Simulation summary

Q: What does a search for hops corrected in HSE06 (with a learned potential, which alone relaxed some or all structures) give for Ac₄FeAl₃O₁₂ (space group Im3̄m) (ion: H, by: interstitial, directions: 3) (remark: here with no correction for the supercell's size)?
A: The migration barrier for interstitial H in all three directions, by HSE06 is 0.23 eV.

Task: estimate the a search for hops corrected in HSE06 (with a learned potential, which alone relaxed some or all structures) result for Ac₂FeAlO₆ (space group R3̄) (ion: H, by: interstitial, directions: 3).
Answer: migration barrier for interstitial H in all three directions, by HSE06 0.36 eV

Task: estimate the HSE06 (on a learned potential's structures, which DFT didn't relax again where its forces were small, with any size correction from that potential's own relaxations, and in HSE06's lattice) result for rhombohedral perovskite LaGaO₃ (ion: H, by: interstitial, directions: 3).
Answer: migration barrier for interstitial H in all three directions, by HSE06 0.30 eV

Task: estimate the a search for hops corrected in HSE06 (with a learned potential, which alone relaxed some or all structures) result for rhombohedral perovskite PrAlO₃ (ion: H, by: interstitial, directions: 3).
Answer: migration barrier for interstitial H in all three directions, by HSE06 0.34 eV

Q: What does HSE06 (on a learned potential's structures, which DFT didn't relax again where its forces were small, with any size correction from that potential's own relaxations, and in HSE06's lattice) give for SrFeO3 (space group Pm-3m) (ion: H, by: interstitial, directions: 3)?
A: The migration barrier for interstitial H in all three directions, by HSE06 is 0.28 eV.

Task: estimate the a search for hops corrected in HSE06 (with a learned potential, which alone relaxed some or all structures) result for Li3VO4 (space group Pmn21) (ion: H, by: interstitial, directions: 3).
Answer: migration barrier for interstitial H in all three directions, by HSE06 0.39 eV

Task: estimate the a search for hops corrected in HSE06 (with a learned potential, which alone relaxed some or all structures) result for Sr5Ga6O14 (space group P21/c).
Answer: migration barrier for interstitial H in all three directions, by HSE06 1.17 eV

Q: What does a search for hops corrected in HSE06 (with a learned potential, which alone relaxed some or all structures) give for zircon-type NbBO₄ (ion: H, by: interstitial, directions: 3)?
A: The migration barrier for interstitial H in all three directions, by HSE06 is 0.93 eV.

Q: What does a search for hops corrected in HSE06 (with a learned potential, which alone relaxed some or all structures) give for ThGeO4 (space group I41/amd) (ion: H, by: interstitial, directions: 3)?
A: The migration barrier for interstitial H in all three directions, by HSE06 is 0.51 eV.

Q: What does a search for hops corrected in HSE06 (with a learned potential, which alone relaxed some or all structures) give for Dy2O3 (space group P-3m1)?
A: The migration barrier for interstitial H in all three directions, by HSE06 is 0.69 eV.

Task: estimate the a search for hops corrected in HSE06 (with a learned potential, which alone relaxed some or all structures) result for SrMnO3 (space group Pm-3m) (ion: H, by: interstitial, directions: 3).
Answer: migration barrier for interstitial H in all three directions, by HSE06 0.26 eV

Task: estimate the a search for hops corrected in HSE06 (with a learned potential, which alone relaxed some or all structures) result for MoO₃ (space group P31c) (ion: H, by: interstitial, directions: 3).
Answer: migration barrier for interstitial H in all three directions, by HSE06 0.78 eV